Computed values

PET-OMAD-S (machine-learned potential) run on monoclinic zirconia, (010) surface plane, 7.8 Å film finished: surface energy per unit area = 2.45 J m-2; vs measured: ZrO2 (monoclinic, P21/c): mean surface energy = 3.4 J/m² (surface enthalpy, anhydrous surface, averaged over facets, calorimetry on nanoparticles)
PBE run on YScN2 [P4/mmm], (110) surface plane, 7.0 Å film (remark: doubtful: it includes the strain energy of another functional's geometry) finished: surface energy per unit area = 0.91 J m-2
rigid-ion Morse (force field) run on BaSr4O5 [Immm], (010) surface, 5.2 Å film finished: surface energy per unit area = 0.57 J m-2
PBEsol run on YRu2P2 [I4/mmm], (100) surface plane, 10.0 Å film finished: surface energy per unit area = 2.15 J m-2
LDA run on Cu (copper), (110) surface plane, 8.7 Å film finished: surface energy per unit area = 2.06 J m-2; vs measured: Cu (Fm-3m): mean surface energy = 1.65 J/m² (solid-vapor)
revPBE run on GaP (gallium phosphide), (110) surface plane, 3.9 Å film (remark: doubtful: it includes the strain energy of another functional's geometry) finished: surface energy per unit area = 0.48 J m-2; vs measured: surface energy = 1.9 J/m² (zinc-blende, (110) face)
PBEsol run on CaSc2CO2 [I4/mmm], (100) surface plane, 5.9 Å film (remark: doubtful: it includes the strain energy of another functional's geometry) finished: surface energy per unit area = 1.30 J m-2
r2SCAN+SOC run on ThB12 [Fm-3m], (001) surface, 3.8 Å film finished: surface energy per unit area = 3.39 J m-2
revTPSS run on zinc-blende GaAs [F-43m], (110) surface, 8.0 Å film (remark: doubtful: it includes the strain energy of another functional's geometry) finished: surface energy per unit area = 0.59 J m-2; vs measured: surface energy = 0.87 J/m² ((110) face, fracture energy, fracture experiments)
PBEsol run on MnPdTe2 [P-3m1], (11-20) surface plane, 8.3 Å film finished: surface energy per unit area = 0.54 J m-2
PBEsol run on InGa4P5 [Imm2], (100) surface plane, 7.9 Å film (remark: doubtful: it includes the strain energy of another functional's geometry) finished: surface energy per unit area = 0.81 J m-2
revTPSS run on GeSiO4 [C2221], (110) surface, 10.0 Å film (remark: doubtful: it includes the strain energy of another functional's geometry) finished: surface energy per unit area = 0.95 J m-2